Computed values

crystal, space group, system, method, remark, result
ScIn₂AlN₄, Amm2, -, MVS, doubtful, harmonic mean of the directional hole effective masses 1.203 m₀
CrCdInF₆, P312, with the lattice vectors of MoCdInF₆, PBEsol, -, lowest optical phonon frequency at Γ (imaginary shown as negative) 39.34 1/cm